1. V2TiReS8 in Pmm2: optB86b-vdW (remark: doubtful: it includes the strain energy of another functional's geometry) formation energy -1.06 eV/atom
2. Ni2MnFe in Pmm2: mBEEF (remark: doubtful: it includes the strain energy of another functional's geometry) formation energy -0.05 eV/atom
3. HgLi2SSe3Sn in Cm: r²SCAN formation energy -0.82 eV/atom
4. Li2O3SeTa2 in P3m1: RPA@r2SCAN (remark: doubtful: it includes the strain energy of another functional's geometry) formation energy -1.98 eV/atom
5. C5H6N2S5 in P-1: rVV10 formation energy -0.05 eV/atom
6. AgIn4Ta5 in P4/mmm: GGA-PBEsol formation energy 0.21 eV/atom
7. Al5Co2Ni2Ru in R3m: PET-OMat-S (machine-learned potential) formation energy -0.62 eV/atom
8. Al2B6Fe6Ga in C2/m: SOGGA (remark: doubtful: it includes the strain energy of another functional's geometry) formation energy -0.44 eV/atom
9. FeRu6Zn in P4/mmm: GGA-PBEsol formation energy 0.20 eV/atom
10. Al4GeO4 in Cmc2_1: HSE formation energy -2.23 eV/atom
11. CuPdSc2 in P4/mmm: r²SCAN formation energy -0.61 eV/atom
12. As2CrNi3 in Ibam: r2SCAN+rVV10 (remark: doubtful: it includes the strain energy of another functional's geometry) formation energy -0.14 eV/atom
13. Al2GaLuO6 in P4/mmm: SevenNet-l3i5 (machine-learned potential) formation energy -2.35 eV/atom
14. B2Os3Y in P6/mmm: HSE formation energy -0.39 eV/atom
15. Au2CuAgIn4Te8 in Amm2: r²SCAN formation energy -0.33 eV/atom
16. AlAs3Ga2 in Cm: GGA-PBEsol formation energy -0.34 eV/atom
17. Co3FeNi3 in Cm: MACE-MPA-0 (machine-learned potential) formation energy -0.01 eV/atom
18. Mn4NbTi in P-3m1: r²SCAN (remark: doubtful: it includes the strain energy of another functional's geometry) formation energy 0.04 eV/atom
19. FeTl12 in Im-3: GGA-PBEsol formation energy 0.18 eV/atom
20. I2OTh in R3m: SevenNet-l3i5+D3(BJ) (machine-learned potential) formation energy -2.50 eV/atom [experiment: I2OTh (phase not stated): formation enthalpy = -990.35 kJ/mol, or -2.5661 eV/atom (298 K)]
21. As4W5 in I4/m: GGA-PBEsol formation energy -0.07 eV/atom
22. CrNi2Te4 in C2/m: MACE-MPA-0 (machine-learned potential) formation energy -0.21 eV/atom
23. Ag3Se4Te in C2/m: r²SCAN formation energy -0.05 eV/atom
24. AsRh2Si in Pmc2_1: WC (remark: doubtful: it includes the strain energy of another functional's geometry) formation energy -0.65 eV/atom